First-principles data

With r2SCAN, we obtain for MgBeSi2P4 in I-4, tetragonal (calculated at 300 K) an ω at 50% κ_ph accumulation of 87 1/cm and an ω at 90% κ_ph accumulation of 187 1/cm.